Q: What does GGA-PBEsol give for Sr₂AuO₂Cl in No. 166?
A: The ΔHf is -2.14 eV per atom.

Q: What does HSE give for SrMgS₂O₈ in No. 164?
A: The ΔHf is -2.17 eV per atom.

Q: What does PET-OMat-S (machine-learned potential) give for Ca2AgZn in P4/mmm?
A: The ΔHf is -0.27 eV per atom.

Task: estimate the GGA-PBEsol result for B2PN in I-42d.
Answer: ΔHf -0.52 eV per atom